Calculated properties

Within ωB97M-V//ωB97X-D3(BJ), gaseous Ru(acac)(CO)⁻ (anion of: (acetylacetonato)(carbonyl)ruthenium) (remark: a ground state's spin is unsure) is found to have a multiplicity of the most stable spin state of 3.
Within ωB97M-V//ωB97X-D3(BJ), gaseous RhI⁺ (cation of: rhodium monoiodide) (remark: a ground state's spin is unsure) is found to have a multiplicity of the most stable spin state of 4.
gaseous Co(SiCl3)(tmeda)Cl (tmeda: tetramethylethylenediamine) was studied in ωB97M-V//ωB97X-D3(BJ), where its lowest-energy spin multiplicity equals 4.
Within ωB97M-V//PBE0-D3(BJ), gaseous Co(tmeda)Cl2 (tmeda: tetramethylethylenediamine) is found to have a multiplicity of the electronic ground state of 4.
Within ωB97M-V//ωB97X-D3(BJ), gaseous Rh(PF3)4⁺ (cation of: tetrakis(trifluorophosphine)rhodium) is found to have a multiplicity of the most stable spin state of 1.
Within ωB97M-V//ωB97X-D3(BJ), gaseous IrS3⁺ (rearranged, cation of: iridium trisulfide) (remark: spin-contaminated; lacks the spin-orbit correction) is found to have a multiplicity of the most stable spin state of 1.
gaseous Sn(dmamp)2 (dmamp: 1-dimethylamino-2-methyl-2-propoxo) was studied in ωB97M-V//PBE0-D3(BJ), where its multiplicity (2S + 1) of the ground state equals 1.
Within ωB97M-V//ωB97X-D3(BJ), gaseous Ir(MeCp)⁻ (anion of: (methylcyclopentadienyl)iridium) is found to have a multiplicity of the most stable spin state of 4.
Within ωB97M-V//PBE0-D3(BJ), gaseous MoO2 is found to have a multiplicity (2S + 1) of the ground state of 3.
Within ωB97M-V//PBE0-D3(BJ), gaseous PbH3 is found to have a multiplicity (2S + 1) of the ground state of 2.
Within ωB97M-V//ωB97X-D3(BJ), gaseous WMe5⁺ (cation of: pentamethyltungsten) is found to have a multiplicity of the most stable spin state of 1.
gaseous Fe(thd)3 (thd: 2,2,6,6-tetramethyl-3,5-heptanedionato) was studied in ωB97M-V//PBE0-D3(BJ) (remark: a ground state's spin is unsure), where its multiplicity (2S + 1) of the ground state equals 6.